Simulation summary

| compound | space group | case | functional | remark | result |
|---|---|---|---|---|---|
| CdBe2Se3 | Cc | - | HSE06 | - | crystal density 4.995 g/cm3; mean nearest-neighbor separation 2.292 Å; a 6.670 Å; lattice parameter b 11.67 Å; unit cell dimension c 6.602 Å; ∠(a, c) of the conventional cell 108.1 degrees |
| Zn<sub>5</sub>Ag<sub>4</sub>Hf | P4/mmm | - | PBEsol | - | compression modulus 117 GPa |
| Sn<sub>2</sub>Ti<sub>2</sub>Sc<sub>2</sub>N | I4/mmm | (001) surface, 22.1 Å thick layer | WC | - | calculated VBM–CBM gap 0.00 eV |
| Al<sub>6</sub>PAs<sub>3</sub>Sb<sub>2</sub> | Pm | neutral antimony vacancy defect (site 2 of 2), relative to the pure elements, supercell of 24 atoms | PET-OMat-S (machine-learned potential) | - | formation energy 3.01 eV |
| Sc<sub>6</sub>GeSe<sub>2</sub>S<sub>3</sub> | C2/m | lutetium replacing scandium (site 2 of 2), on 1 of 18 sublattice sites | rev-vdW-DF2 | - | density of states N(E) averaged over approximately E<sub>F</sub> ± 0.4 eV 0.461 states/eV per atom |
| Co<sub>8</sub>CN<sub>3</sub> | C2/m | - | r2SCAN | - | density of states N(E) averaged over approximately E<sub>F</sub> ± 0.4 eV 0.866 states/eV per atom; energy of mixing ΔE<sub>mix</sub> (reference states: Co<sub>2</sub>N and Co<sub>2</sub>C, both in space group Pnnm) -7.523 meV/atom |
| Ti3AsSe3 | P63/m | (11-20) surface, 9.8 Å film | HSEsol | - | density of states N(E) averaged over approximately E<sub>F</sub> ± 0.2 eV 0.314 states/eV per atom |
| GaCu<sub>4</sub>Te<sub>5</sub> | R3m | - | r²SCAN+SOC | - | calculated VBM–CBM gap 0.00 eV |
| ordered PbS<sub>0.5</sub>Se<sub>0.25</sub>Te<sub>0.25</sub> | R-3m | (10-10) surface, 6.2 Å thick layer | AM05 | - | EA 4.03 eV |
| ordered Na<sub>0.8</sub>Li<sub>0.2</sub>I | Immm | - | HSE06 | - | calculated direct band gap 4.695 eV |
| Cu<sub>2</sub>CaSr<sub>2</sub> | P4/mbm | yttrium replacing calcium, on 1 of 6 sublattice sites | r2SCAN | - | density of states N(E) averaged over approximately E<sub>F</sub> ± 0.4 eV 0.650 states/eV per atom |
| La4GeBiTe2 | P2/m | Sb substituting for Bi, 1 in 4 | r2SCAN | - | density of states N(E) averaged over approximately E<sub>F</sub> ± 0.4 eV 0.334 states/eV per atom |
| Sn<sub>2</sub>Ga<sub>3</sub>RhY<sub>3</sub> | P-62m | (10-10) surface, 6.2 Å thick layer | r²SCAN+SOC | doubtful | density of states N(E) averaged over approximately E<sub>F</sub> ± 0.2 eV 0.589 states/eV per atom |
| RhSrGe<sub>3</sub> | I4mm | (100) surface, 8.8 Å thick layer | r²SCAN+SOC | doubtful: it includes the strain energy of another functional's geometry | γ<sub>surf</sub> 0.92 J/m² |
| WCs<sub>2</sub>OBr<sub>3</sub>Cl<sub>2</sub> | Fmm2 | - | r2SCAN | - | volume 32.6 A^3/atom |
| Al<sub>4</sub>CuNiRu<sub>2</sub> | I4mm | (100) surface, 10.0 Å thick layer | SevenNet-0 (machine-learned potential) | - | γ<sub>surf</sub> 1.54 J/m² |